Simulation summary

monoclinic Mg2TeO5 (1 0 -1) surface (C2/c, no. 15) / r2SCAN meta-GGA / γ_surf: 1.16 J m-2
tetragonal Sr2NiMoO6 (1 0 1) surface (I4/m, no. 87) / r2SCAN meta-GGA / γ_surf: 1.17 J m-2
hexagonal LuGaO3 (P63cm, no. 185) / r2SCAN meta-GGA / lattice thermal conductivity along the a axis at 300 K from the Boltzmann transport equation with r2SCAN: 14.20 W m-1 K-1 / component of the lattice thermal conductivity tensor along b at 300 K (DFT-r2SCAN, BTE): 14.20 W m-1 K-1 / c-axis lattice thermal conductivity at 300 K from the Boltzmann transport equation with r2SCAN: 17.09 W m-1 K-1 / phonon MFP at 50% of cumulative κL at 300 K from the Boltzmann transport equation with r2SCAN: 141.5 nm / average LTC at 300 K excluding isotope scattering, from r2SCAN Boltzmann transport calculations: 15.35 W m-1 K-1 / relative weight of four-phonon processes in the scattering of heat-conducting phonons at 300 K (r2SCAN Boltzmann transport): 3.3 %
hexagonal Ba2Mg6Si3 (P-62m, no. 189) / r2SCAN meta-GGA / cell volume per atom: 25.9 Å3/atom
tetragonal CdGaAlS4 (I-4, no. 82) / HSE06 hybrid DFT / cell volume per atom: 23.0 Å3/atom
Mg3MnTe4 (P-3m1) / r2SCAN meta-GGA / incompressibility: 51 GPa
AgPtAsS2 (Cmc21), (130) surface / r2SCAN+rVV10 / γ_surf: 0.86 J m-2
trigonal LiMnVF6 (P321, no. 150) / r2SCAN+U / incompressibility: 71 GPa
Sr4Rh3C5 (C2/m) / r2SCAN meta-GGA / theoretical VBM–CBM gap: 0.00 eV
orthorhombic ordered Rb0.25Na0.75Hg (0 0 1) surface (Pmma, no. 51) / r2SCAN meta-GGA / γ_surf: 0.30 J m-2
antiperovskite Sc3AlN / r2SCAN meta-GGA / total magnetic moment per atom: 0.00 Bohr magnetons per atom
Rb2Pd3Se4 (Fddd) / HSE06 hybrid DFT / theoretical smallest direct gap: 1.79 eV